First-principles data

PET-OMat-S (machine-learned potential) run on cesium chromium selenide (CsCr5Se8) (space group C2/m, No. 12) finished: V/N = 22.6 Å³/atom
N12-SX run on weberite-type La3TaO7 finished: computed smallest valence-to-conduction band gap at the same k-point = 5.185 eV; vs experiment: band gap 4.6 eV (orthorhombic weberite)
WC run on CdInSbSe (space group R3m, No. 160) finished: bulk elastic modulus = 47 GPa
MACE-MPA-0 (machine-learned potential) run on intermetallic MnPd2Co3 (space group C2/m, No. 12) finished: minimum optical phonon frequency ω_min at the Γ point (imaginary modes negative) = 87.49 cm-1
r2SCAN run on intermetallic La3Zn2Ga2 (space group C2/m, No. 12) finished: V/N = 25.2 Å³/atom
PBEsol+DMFT run on MoCo5 (space group Cmmm), -1.5% biaxial strain in the (100) plane finished: highest long-lived on-site d-electron moment in the paramagnetic (PM) phase = 0.520 μB, largest instantaneous d-shell moment m_inst = 1.774 μB, mass enhancement factor = 1.770
HSE06 run on CsYMnCl6 (space group P-31c) finished: calculated density = 2.607 g/cm³, mean nearest-neighbour distance = 2.675 Å, lattice parameter a = 6.813 Å, lattice constant c = 15.51 Å
r2SCAN+D3(BJ) run on HfSn2SSe5 (space group P3m1, No. 156), -1.5% [1-100] uniaxial strain finished: computed smallest valence-to-conduction band gap at the same k-point = 1.226 eV
PET-OMAD-S (machine-learned potential) run on Au7Al (space group I4/mmm) finished: arithmetic mean of the Voigt and Reuss shear moduli = 21.57 GPa, E_Hill = 61.87 GPa, C11 = 176.4 GPa, C12 = 145.1 GPa, C13 = 146.6 GPa, C33 = 175.8 GPa
PBEsol run on intermetallic Ni8Al (space group I4/mmm, No. 139) finished: bulk elastic modulus = 219 GPa
r2SCAN run on PbCd3SSe3 (space group P3m1) finished: electron effective mass = 0.26 m0
LDA run on CaRu2BGe2 (space group P4/mmm) finished: computed band gap E_g = 0.00 eV